[optB88-vdW//rev-vdW-DF2] BH2 adsorbate on Ru(0001) with a preadsorbed Me-amd density of 3.1 nm⁻², 1.59 nm² cell, Me-amd: N,N'-dimethylacetamidinate (remark: the same calculation in rev-vdW-DF2 missed its lab check on clean surfaces; the clean surface's cell may differ in width): change in E_ads with respect to the pristine surface (positive = less strongly bound) = 0.19 eV
[RPBE//rev-vdW-DF2] reaction Al(CH3)3I* → Al(CH3)3* + I* on Al-terminated D023-ZrAl3(110) (remark: this method puts whole depositions too far uphill; an adsorbate has partly split): reaction energy for separately adsorbed reactants and products = -0.44 eV
[r2SCAN] non-crystalline In2O3, In atom (with a share of the trapped electrons; neighbours O at 2.15, 2.20, 2.21 and 2.29 Å; nearest metal In at 2.78 Å; 3.07 Å from the defect) at interstitial H (charge -1; as a hydroxyl; nearest metals In at 2.5 Å, In at 2.6 Å, In at 2.7 Å, In at 2.9 Å and In at 3.0 Å) (remark: such values missed their lab check, which had only other elements; a learned potential made the glass; it may ionize in a larger cell; metals trap two of the electrons, and in HSE06 such forms are almost never as stable as charge +1): ¹¹⁵In nuclear quadrupole coupling constant (C_Q) = -132 MHz, quadrupolar asymmetry parameter η_Q = 0.33
[r2SCAN on r2SCAN+rVV10 geometries] Si0.5Ge0.5(100)-(2×1):H with one H per dimer atom, Cl atom (in Cl3Si; bonded to Si; one of 3 alike) of the adsorbed product of the step Si-H* + SiCl4 → Si-SiCl3* + HCl, coverage 0.82 per nm² (remark: one random arrangement of the alloy; the product may have lower forms): Q_Bader of Cl (ground state) = -0.74 e, Bader charge of Cl with the core hole (hole charge included) = 0.00 e, core-hole-induced increase in the adsorbate's Bader electron count (overestimates CT) = 0.33
[RPBE//rev-vdW-DF2] the reaction C6H6* → cyclo[CCHCHCHCHCH]* + H* on Si-terminated tetragonal WSi2(112) precovered with 14.5 Si per nm², 1.24 nm² cell (remark: the layer rearranges into a lower form than its reference; an adsorbed state may be short-lived; the search may have missed a lower arrangement of the layer; the reactant is unbound in this method, so this means little): activation energy from the adsorbed reactant = 0.81 eV
[r2SCAN+rVV10] glassy TiSi2O6, one He atom, at one cell's lowest site, centred 2.87 Å from the nearest atom of the undisturbed glass, closest contact He to O 3.11 Å (remark: not checked against measurements; a learned potential made the glass; bonds of the glass change; counted from a lower form of the glass): gas insertion energy E_ins (w.r.t. the free gas, negative for binding) = -0.05 eV, zero-point energy correction to the solution energy = 0.01 eV
[optB86b-vdW on r2SCAN geometries] niobium disilicide [P6222], vacancy-mediated vanadium diffusion, on Nb's site, paired with a vacancy of Nb (remark: the same calculation in r2SCAN missed its lab check; an upper bound): Q at fixed vacancy concentration = 4.70 eV
[RPBE//rev-vdW-DF2] W(110) with adsorbed WO(C6H6) (remark: the same calculation in rev-vdW-DF2 missed its lab check; an adsorbate's ring lies on the surface, and has nearly left its metal): formation energy relative to W(s), CH4(g), H2O(g) and H2(g) = 5.82 eV
[r2SCAN+rVV10 on r2SCAN geometries] additional Sb atom dissolved in a-SiC:H (42% H), charge 0, mean over cells (remark: not checked against measurements; the glass is a bond-switching model; a lower path may be missing): activation barrier for moving 10 Å from the ground-state site = 3.03 eV
[PBE0-D3(BJ)//ωB97X-D3(BJ)] protolysis reaction RhF6(g) + (CH3)2NNH2(g) → Rh(CH3N(CH3)NH)F5(g) + HF(g) (remark: the same calculation in ωB97M-V missed its lab check on transition metals' reaction enthalpies; a species has a lower, rearranged form): Δ_rH(298 K) = -370.7 kJ mol⁻¹
[LAK on r2SCAN geometries] amorphous 3:1:1 indium-gallium-zinc oxide, O atom (of a hydroxyl; neighbours In at 2.12 Å (which has 6 O), In at 2.28 Å (5 O); H at 0.984 Å; 0.98 Å from the defect) at interstitial H (charge -1; as a hydroxyl; nearest metals Ga at 2.4 Å, In at 2.5 Å, In at 2.6 Å, Ga at 2.9 Å and In at 3.1 Å) (remark: such values missed their lab check; a learned potential made the glass; it may ionize in a larger cell; metals trap two of the electrons, and in HSE06 such forms are almost never as stable as charge +1; includes a lasting rearrangement of the glass; the sign means little, as η is near 1): electric quadrupole coupling constant C_Q of the O-17 nucleus = -4.74 MHz, quadrupolar asymmetry parameter η_Q = 0.84
[r2SCAN+rVV10] clean β-Ga2O3(010) surface, Cl atom (in BCl2; bonded to B) of reacted BCl3 (split into BCl2 (on Ga and O) and Cl (on Ga)), coverage 0.73 per nm² (remark: the surface is metastable, as it has a lower form; other products may be lower): d_Cl-B = 1.81 angstrom, height h above the top non-H atom of the adsorbate-free slab = 2.3 angstrom
[r2SCAN] amorphous 2:3:1 indium-gallium-zinc oxide, 14 O atoms (those within 4 Å of the defect) at an O vacancy holding one H (charge +1; as H on metal; the missing O was bonded to 1 In and 2 Ga; nearest metals Ga at 1.6 Å, In at 2.5 Å, Ga at 2.8 Å, Ga at 2.8 Å and In at 3.2 Å) (remark: not checked against measurements; a learned potential made the glass; includes a lasting rearrangement of the glass; without the cell's charged background, about 0.2 eV higher per unit of positive charge): mean initial-state ΔE_B(O 1s) relative to the same atoms with no defect = 0.13 eV
[r2SCAN] fluorite calcium fluoride, nearest-neighbor O_F–O_F pair, charge +2, Cs but nearly C2v symmetry: bond length r(O–O) in the defect center = 1.223 angstrom, total spin moment m_spin = 2 μ_B
[PW6B95-D3(BJ)//ωB97X-D3(BJ)] intermediate of the gas-phase ligand exchange Sc(N(CH3)2)3 + AlCl3 → Sc(N(CH3)2)2Cl + Al(N(CH3)2)Cl2, singlet, with both the old and the new bonds (remark: not checked against measurements): enthalpy relative to the separated reactants at 298 K = -273.2 kJ mol⁻¹
[r2SCAN] amorphous 1:4:1 indium-gallium-zinc oxide, O atom (bonded to 1 In, 2 Ga and 1 Zn; 3.05 Å from the defect) at an O vacancy holding one H (charge +1; as H on metal; the missing O was bonded to 1 In and 3 Ga; nearest metals Ga at 1.9 Å, Ga at 2.1 Å, Ga at 2.5 Å, In at 2.5 Å and Ga at 3.2 Å) (remark: not checked against measurements; a learned potential made the glass; without the cell's charged background, about 0.2 eV higher per unit of positive charge; with the core hole its sign may differ): O 1s XPS binding energy shift (initial-state approximation) referenced to the mean of all O sites in the defect-free film = 0.15 eV, initial-state contribution to the O 1s binding energy shift, referenced to the same atom with no defect present = 0.04 eV
[HSE06] monoclinic hafnia [P21/c], nearest-neighbor C_O–Ti_Hf pair, charge +1, spin 1/2, on the O site with 3 Hf at a mean 2.08 Å, about C1 symmetry, nucleus: Hf with 7 O at 2.02 to 2.34 Å, 3.12 Å from the atom with the most spin (remark: hardly checked against measurements for such a metal; this charge is never the stable one; the isotropic part lacks core polarization): isotropic hyperfine coupling constant of ¹⁷⁷Hf = 17.7 MHz, dipolar ¹⁷⁷Hf hyperfine coupling constant T (A∥ = a_iso + 2T) = 2.12 MHz
[HSE06+D3(BJ)] substitutional Cl at a non-bridging O site bonded to one Hf, near the interface of amorphous HfO2 on single-layer WS2, 2.0 Å into the amorphous HfO2 from interface 1 (remark: one site in one model; shallow levels aren't counted): lowest-energy charge state throughout the monolayer WS2 gap = 0.00 e
[r2SCAN on r2SCAN+rVV10 geometries] organosilicate glass (SiCOH) with CH3/Si = 1/3 (Si30C10O55H30 model), reaction Si-CH3 + HBr → Si-Br + CH4 of one molecule with one Si-CH3 bond, at one 1.83 Å bond picked as typical, with the attacked Si bonded to 3 O and 1 C, and the leaving C to 3 H and 1 Si at angles of 110°, 111° and 111° to the bond (remark: the same calculation in r2SCAN+rVV10 missed its lab check on reaction energies; the glass is a bond-switching model): overall reaction energy from the separated molecule and glass to the reacted glass and gaseous by-product (negative if exothermic) = -0.91 eV
[r2SCAN+rVV10] bixbyite Y2O3(111) fluorinated to 3.1 bridge-bonded F atoms nm⁻², C atom (in C2H3O2; bonded to 2 O and C) of reacted acetic acid (split into C2H3O2 (on Y) and H (on O)), coverage 0.52 per nm² (remark: other products may be lower): shortest C–O bond length = 1.25 angstrom, longest C–O bond length = 1.29 angstrom, carbon–carbon bond length = 1.50 angstrom, height h above the top non-H atom of the adsorbate-free slab = 1.1 angstrom
[r2SCAN on HSE06 geometries] alpha-aluminum oxide [R-3c], nearest-neighbor Ga_Al–Hf_Al pair, charge 0, spin 1/2, about C3 symmetry, nucleus: Al with 6 O at 1.80 to 2.00 Å, 2.91 Å from the atom with the most spin, mean of 3 alike (remark: this charge is never the stable one; the isotropic part lacks core polarization): isotropic ²⁷Al HFCC = -3.19 MHz, ²⁷Al dipolar hyperfine coupling b (A_∥ = a_iso + 2b) = 0.51 MHz
[HISS] •N≡Al3 center near the interface of Al2O3 on Al0.25Ga0.75N(0001), 1.1 Å into the Al0.25Ga0.75N from interface 2, the N face, (000-1), of Al0.25Ga0.75N against Al2O3, total charge 0, reaction: N-H + H′2 → N-H′ + HH′ (remark: one path at one site in one model; not checked against measurements): energy of the initial state with respect to a lone neutral passivated site and a free H2 molecule = 0.90 eV, energy of the transition state with respect to a lone neutral passivated site and a free H2 molecule = 3.14 eV, final-state energy relative to the isolated neutral passivated site and gas-phase H2 = 0.90 eV
[PBEsol] α-cristobalite SiO2(101) with 4.9 single silanols per nm², band of the symmetric N-H stretch of NH2 bonded to N and Ru (one mode per cell) at the reacting site after the step O-Ru(EtCp)* + N2H4 → O-Ru(NHNH2)* + EtCpH (earlier: Ru(EtCp)(dmpd) binds at O-H and loses dmpd as Hdmpd; dmpd = 2,4-dimethylpentadienyl), 1.6 nm² cell (remark: such values missed their lab check in r2SCAN+rVV10; the product may have lower forms): harmonic vibrational frequency = 3296 1/cm
[HSE06 on r2SCAN geometries] a-InGaO (In:Ga = 3:1), In atom (bonded to 6 O; 3.71 Å from the defect) at an O vacancy holding one H (charge +1; as H on metal; the missing O was bonded to 4 In; nearest metals In at 2.2 Å, In at 2.3 Å, In at 2.3 Å, In at 2.4 Å and In at 3.6 Å) (remark: such values missed their lab check, which had only other elements; a learned potential made the glass): ¹¹⁵In nuclear quadrupole coupling constant (C_Q) = 319 MHz